Calculated properties

zinc blende Al0.67Sc0.33N with Zn on 4.17% of the cation sites and O on 4.17% of the anion sites, stress-free, one quasi-random Al30Sc16Zn2N46O2 cell / LDA (remark: the same calculation in HSE06 missed its lab check) / computed band gap (counting any defect levels): 2.59 eV
fourth transition state in the aqueous cleavage of the Si-N bond of SiF3-NHSiF3 (a cluster model of silicon nitride) by acid hydrolysis with H3O⁺, 3 further explicit waters, etchant at 1 mol/L, associative path; at this point: Si-N breaks / ωB97M-V/SMD//B3LYP-D4 / Si-N Wiberg bond order (bond to the leaving group): 0.26 / intrinsic atomic orbital charge on the central Si: 2.06 e / intrinsic atomic orbital charge on the leaving N: -1.00 e
InP (space group F-43m), ordered alloy with gallium at a site fraction x = 1/8 on the indium sublattice, neutral In<sub>7</sub>GaP<sub>8</sub> supercell, space group F-43m, uniaxial tension along [111], all other stress components relaxed / RPBE / true tensile stress (at 1% tensile strain): 1.00 GPa / true tensile stress (at 2.5% tensile strain): 2.44 GPa / true tensile stress (at 5% tensile strain): 4.68 GPa / true tensile stress (at 7.5% tensile strain): 6.58 GPa / true tensile stress (at 10% tensile strain): 8.13 GPa / true tensile stress (at 12.5% tensile strain): 8.88 GPa
amorphous oxide of In and Zn in the atomic ratio 2:1, O atom (bonded to 2 In and 2 Zn; 3.58 Å from the defect) at interstitial H (charge +1; as a hydroxyl; nearest metals In at 2.7 Å, In at 2.8 Å, Zn at 2.8 Å, In at 2.9 Å and In at 3.1 Å) / HSE06 on r²SCAN geometries (remark: such values missed their lab check; a learned potential made the glass) / quadrupole coupling C_Q of ¹⁷O: -3.00 MHz
hydroxylated w-ZnO(0001) with a bridging OH density of 5.6 nm⁻², band of the bend of OH bonded to three Zn (the lower in wavenumber of 2 such; one mode per cell) at the reacting site before the step O-H* + HfCl4 → O-HfCl3* + HCl, 1.1 nm² supercell / PBEsol (remark: not checked against measurements; the slab has an unscreened polarization field; less sure, as it couples to atoms that were held; rough, from few k-points) / infrared intensity (per cell, summed over both in-plane directions): 400 km/mol
elementary step Si<sub>3</sub>H<sub>8</sub>* → SiH<sub>3</sub>SiHSiH<sub>3</sub>* + H* on NbSi<sub>2</sub>(10-12) (Si termination) with CH<sub>3</sub> pre-adsorbed at 7.8 per nm², 1.53 nm² surface supercell / harmonic transition-state theory on r²SCAN+rVV10//rev-vdW-DF2 (remark: the same calculation in rev-vdW-DF2 missed its lab check on clean surfaces' barriers; the barrier may be too high, as the path starts above the reactants' lowest state; the surface itself rearranges; the layer rearranges into a higher form than its reference, and a lower one may exist; may include a further rebuilding of the surface) / log10 of the reaction probability per collision from the gas (300 °C, if the layer doesn't block it): -16.1
the second transition state in the aqueous cleavage of the Si-H bond of SiH3-H by NH2O⁻, 3 further explicit waters, etchant at 1 mol/L, associative path; at this point: Si-H breaks and H transfer / ωB97M-V/SMD//B3LYP-D4 / Si-H Wiberg bond order (bond to the leaving group): 0.22 / intrinsic atomic orbital charge on the central Si: 0.90 e / intrinsic atomic orbital charge on the leaving H: -0.27 e
NO on the bare In<sub>0.5</sub>Ga<sub>0.5</sub>As(110) surface, 0.69 intact molecules per nm² / rev-vdW-DF2//r²SCAN+rVV10 (remark: the same calculation in r2SCAN+rVV10 missed its lab check; the alloy is an ordered stand-in; a bond of the surface opens) / adsorption energy (negative if bound): -0.50 eV
product complex of the gas-phase ligand exchange Ir(Me-amd)(CO)2 + AlH3 → IrH(CO)2 + AlH2(Me-amd), singlet; Me-amd: N,N'-dimethylacetamidinate / ωB97X-D3(BJ) / Al-N distance (bond that the reaction forms): 1.92 Å / Al-N Mayer bond order (bond that the reaction forms): 0.75
reaction Rh(CH2CHCHCH2)(Cp)* → Rh(Cp)* + CH2CHCHCH2* on Rh(111) precovered with 5.7 NH per nm², 1.57 nm² surface supercell / rev-vdW-DF2 (remark: this method missed its lab check on clean surfaces' barriers; the barrier may be too high, as the path starts above the reactants' lowest state; the saddle has no imaginary mode on a rigid slab; DFT didn't follow the whole path) / energy of the transition state relative to the gas-phase reactant: -0.10 eV
gaseous hfac, name: the neutral radical of the hexafluoroacetylacetonato ligand / binary-encounter-Bethe (BEB) theory on Hartree-Fock orbitals with an ωB97M-V threshold (remark: not checked against measurements) / electron-impact ionization rate coefficient (Maxwellian electrons, kT = 2 eV): 3.9e-17 m³/s / electron-impact ionization rate coefficient (Maxwellian electrons, kT = 3 eV): 5.4e-16 m³/s
Nb<sub>2</sub>N (space group P-31m), Au-for-N substitution, most favorable crystallographically distinct site / optB86b-vdW on r²SCAN geometries (remark: not checked against measurements) / solution energy (against bulk Au and N2): 8.27 eV
InAlP2 (P-4m2) with Be on 6.25% of the In sites (6.8×10²⁰ cm⁻³), ordered alloy, periodic array of neutral dopants, at the undoped r2SCAN lattice, no spin-orbit coupling / r2SCAN (remark: the same calculation in HSE06 missed its lab check) / computed change in the band gap (undoped host with as many holes in jellium): 0.028 eV / optical effective mass (undoped host with as many holes in jellium): 0.666 m_e / unscreened plasma energy (undoped host with as many holes in jellium): 1.19 eV
(Ca,Nb)-codoped HfO<sub>2</sub> in the non-polar Pbcn phase, with Ca on 6.25% and Nb on 12.5% of cation sites, relaxed lattice parameters and positions (zero stress), one Hf<sub>26</sub>Nb<sub>4</sub>Ca<sub>2</sub>O<sub>64</sub> SQS, no configurational averaging / r²SCAN+rVV10 / volume per cation site: 35.93 Å³
interface diffusion of Sn along the Rh(111)‖3C-SiC(111) coincidence interface (Si-terminated 3C-SiC), surface cell ratio 4:3, misorientation 30°, ε1 = 0.7% and ε2 = 0.7% in SiC / r2SCAN (remark: this method missed its lab check; an idealized interface) / activation energy including any defect formation (along [-101]): 2.94 eV / activation energy including any defect formation (along [1-21]): 2.94 eV / activation energy in the easiest direction minus the bulk's: -0.48 eV / activation energy in the easiest direction minus the bulk's, plus the segregation energy: -0.60 eV
SiH(NMe2)3 adsorbed on hydroxylated bixbyite In2O3(111), with 3.4 bridging OH per nm², 0.56 intact molecules per nm² / ωB97M-V//r²SCAN+rVV10 (remark: not checked against measurements; at best metastable, as a reacted form is lower in r2SCAN+rVV10) / adsorption energy (negative if bound): -1.21 eV